Simulation summary

The vacancy–C complex (VN–CB) in hexagonal boron nitride (at the measured lattice, charge +1, spin 1/2, about C2v symmetry, nucleus: B with 3 N at 1.42 to 1.44 Å, 4.59 Å from the atom with the most spin) was studied in r²SCAN on HSE06 geometries (remark: in a test radical the isotropic part was over 25% off the all-electron value), where its ¹¹B isotropic HFCC equals 7.91 MHz and its b(¹¹B) (A∥ = a + 2b) equals 1.01 MHz.